Computed values

Si–Si bond rupture in aqueous medium with HF as the etching species (silicon represented by the cluster SiH(SiH$_{3}$)$_{2}$–SiH$_{3}$), 3 further explicit waters, etchant at 1 mol/L, direct path with no adduct; ωB97M-V/SMD//B3LYP-D4 (remark: this method missed its lab check); Gibbs free energy of activation ΔG‡ at 25 °C for the greatest climb from the reactants or any previously reached minimum: 119.2 kJ mol⁻¹; log10 of the Eyring rate constant per bond (s⁻¹) at 25 °C and 1 M etchant: -8.1; dilute-limit log k at 25 °C (k = second-order Eyring rate constant per bond in M⁻¹ s⁻¹): -8.1
silicon–hydrogen bond hydrolysis by liquid water for silicon modeled as a SiH(SiH$_{3}$)$_{2}$-H cluster, 4 further explicit waters, in pure water, an alternative to the lowest path found, direct path with no adduct; r2SCAN-D4/SMD//B3LYP-D4 (remark: this method missed its lab check); Gibbs free energy of activation ΔG‡ at 25 °C for the greatest climb from the reactants or any previously reached minimum: 113.3 kJ mol⁻¹
Si–O bond cleavage in the silicon oxynitride cluster model Si(NH$_{2}$)$_{3}$-OSiH$_{3}$ by HF together with H$_{3}$O⁺ in aqueous solution, 3 further explicit waters, etchant at 1 mol/L, its parts already together, associative path; PBE0-D3(BJ)/SMD//B3LYP-D4 (remark: this method missed its lab check; probably overstates the barrier, as another protonated group would leave first); effective activation Gibbs energy at 25 °C (maximum rise above the lowest preceding minimum, reactants and off-path minima included): 100.7 kJ mol⁻¹; decadic logarithm of the Eyring–Polanyi rate per bond in s⁻¹ at 25 °C with the pre-formed etchant complex at 1 mol dm⁻³: -4.8
oxidation of the Si–Ge linkage in the SiGe model compound SiH(GeH$_{3}$)$_{2}$–GeH$_{3}$ with AcOOH in H2O, 3 further explicit waters, etchant at 1 mol/L, multistep oxidation; PBE0-D3(BJ)/SMD//B3LYP-D4 (remark: this method missed its lab check; ωB97M-V's barriers for Ge and SiGe are far above those from measured etch rates); Gibbs free energy of activation ΔG‡ at 25 °C for the greatest climb from the reactants or any previously reached minimum: 106.7 kJ mol⁻¹; log10 of the Eyring rate constant per bond (s⁻¹) at 25 °C and 1 M etchant: -5.9